Computed values

ωB97M-V//ωB97X-D3(BJ) predicts that the gas-phase dissociative electron attachment e⁻ + PMe2(SMe) → PMe2 + SMe⁻ (remark: not checked against measurements) has a thermochemical threshold Eth(0 K) of 1.08 eV. HISS predicts that interstitial H in hexagonal La2O3 (space group P-3m1) (net spin 1 μB at charge 0 and 0 μB at charge -1, in a metastable form at charge 0) (remark: one charge is never the lowest (negative U); such values missed their lab check) has an E_rel (q = 0, from the q = -1 geometry) of 1.30 eV, a Huang–Rhys factor S for relaxation in charge state 0 from the geometry of charge state -1 of 42, an effective mode energy in charge state 0, one-dimensional 0/-1 configuration coordinate of 27 meV, an E_rel (q = -1, from the q = 0 geometry) of 1.40 eV, a Huang–Rhys factor S for relaxation in charge state -1 from the geometry of charge state 0 of 44 and an effective mode energy in charge state -1, one-dimensional 0/-1 configuration coordinate of 28 meV. rev-vdW-DF2 gives C6H6* → cyclo[CCHCHCHCHCH]* + H* on the Cu(111) surface (remark: this method missed its lab check) an activation barrier relative to the adsorbed reactant of 1.58 eV and an Ea,app (from the gas-phase reactant) of 1.01 eV. DD-PBE0 on HSE06 geometries gives a substitutional Pt impurity next to O in an interstitial position (Pt_{Si}–O_{i}) in diamond cubic Si (space group Fd-3m) (charge +1, spin 1/2, about Cs symmetry, nucleus: Si with 3 Si at 2.36 to 2.39 Å and 1 Pt at 2.37 Å, 2.37 Å from the atom with the most spin, mean of 2 alike) (remark: probably depends on the cell's size) a Voronoi atomic spin population ρ of 0.068 electrons.